First-principles data

formula, space group, method, remark, energy of mixing from Ba3NBi and Ba3NAs in the Pm-3m structure [meV/atom]
Ba6N2BiAs, Fm-3m, HSE06 hybrid DFT, doubtful: it includes the strain energy of another functional's geometry, 6.028